## initially bare Si(100), with buckled dimers (p(2×2)), after adsorbing 13.5 H per nm², 1.18 nm² cell
r2SCAN+rVV10 results
remark: a rebuilt layer, which a real surface needn't reach; from a provisional projection
mean Si–Si back-bond ICOHP before modification (intact bonds, lifted surface Si bonded to 3 added H): -5.84 eV
average ICOHP of the intact back bonds to Si after modification, for a lifted surface Si atom bonded to 3 added H: -5.49 eV

## initially bare CoSi2(111), ending in a Si-Co-Si trilayer, after adsorbing 16.4 H per nm², 1.10 nm² cell
r2SCAN+rVV10 results
remark: from a provisional projection
mean ICOHP of the intact Co–Si back bonds before modification, for surface Co bonded to 1 H of the added atoms: -2.06 eV
mean ICOHP of the intact Co–Si back bonds after modification, for surface Co bonded to 1 added H: -1.96 eV

## 4H-SiC(0001), with one H on each top Si atom, after adsorbing 3.1 HCl per nm², periodic surface cell, 0.98 nm² in area
r2SCAN+rVV10 results
remark: a rebuilt layer, which a real surface needn't reach; from a provisional projection; on the hexagonally stacked one of this polytype's two terraces
average ICOHP of the intact C–Si back bonds before surface modification (lifted surface C bonded to 1 added H): -7.02 eV
mean post-modification ICOHP of the unbroken back bonds to silicon for a lifted surface carbon atom bonded to 1 of the added hydrogen atoms: -6.82 eV

## rearranged configuration of a-Si3N4 with surface NH2 and NH after HCl adsorption at 1.7 molecules/nm², periodic surface cell, 1.16 nm² in area
r2SCAN+rVV10 results
remark: a rebuilt layer, which a real surface needn't reach; from a provisional projection; one patch of a glass that a learned potential made
mean ICOHP of the intact N–Si back bonds before modification, for surface N bonded to 1 H of the added atoms: -8.10 eV
mean ICOHP of the intact N–Si back bonds after modification, for surface N bonded to 1 added H: -8.38 eV

## free-OH-terminated a-SiO2 with 4.1 HCl/nm² adsorbed (rearranged structure), periodic surface cell, 1.45 nm² in area
r2SCAN+rVV10 results
remark: a rebuilt layer, which a real surface needn't reach; from a provisional projection; one patch of a glass that a learned potential made
mean ICOHP of the intact O–Si back bonds before modification, for surface O bonded to 1 H of the added atoms: -8.92 eV
mean ICOHP of the intact O–Si back bonds after modification, for surface O bonded to 1 added H: -9.21 eV